DFT results

A Zr–Ca defect pair (Zr_{Al}–Ca_{Al}) in w-AlN (charge -1, spin 1/2, about Cs symmetry, nucleus: N with 4 Al at 1.92 to 1.95 Å and 1 Zr at 2.73 Å, 2.73 Å from the atom with the most spin) was studied in r2SCAN on HSE06 geometries, where its quadrupolar coupling constant CQ for nitrogen-14 equals 0.58 MHz and its site spin magnetisation (Voronoi-cell integration) equals 0.032 electrons.
Within r2SCAN on HSE06 geometries, a Ti–Si defect pair (Ti_{Si}–Si_{N}) in beta-Si₃N₄ (charge +3, spin 1, on the N site with 3 Si at a mean 1.74 Å, about Cs symmetry, nucleus: N with 3 Si at 1.74 to 1.78 Å and 1 Ti at 2.59 Å, 2.59 Å from the atom with the most spin, mean of 2 alike) is found to have a quadrupolar coupling constant CQ for nitrogen-14 of -1.63 MHz and a site spin magnetisation (Voronoi-cell integration) of 0.018 electrons.
Within HSE06, a vacancy–N defect pair (V_{B}–N_{B}) in h-BN in No. 194 (at the measured lattice, charge 0, spin 1/2, about Cs symmetry, nucleus: N with 3 B at 1.44 to 1.49 Å, 2.46 Å from the atom with the most spin) (remark: the sign means little, as η is near 1) is found to have a quadrupolar coupling constant CQ for nitrogen-14 of 0.23 MHz and a ηQ of 0.94.
A Fe–Cd defect pair (Fe_{Ga}–Cd_{Ga}) in wurtzite GaN in No. 186 (charge 0, spin 2, about C1 symmetry, nucleus: N with 3 Ga at 1.95 to 1.97 Å and 1 Fe at 1.96 Å, 1.96 Å from the atom with the most spin) was studied in r2SCAN on HSE06 geometries, where its quadrupolar coupling constant CQ for nitrogen-14 equals -0.72 MHz and its site spin magnetisation (Voronoi-cell integration) equals 0.181 electrons.